DFT results

Q: What does HSE give for Fe substituting for Co in LaRh2CoB in P2/m (1 in 6) (remark: doubtful: the cells may differ in a second way, such as a distortion that only some of them made, so their differences needn't come from the stated change)?
A: The energy of substitution is 0.0 eV.

Q: What does r2SCAN+rVV10 give for sulfur substituting for selenium (S_Se) in SrFe2OSe2 in Pmmn (1 of 8 replaced) (remark: not the ground state)?
A: The energy of substitution is -0.5 eV.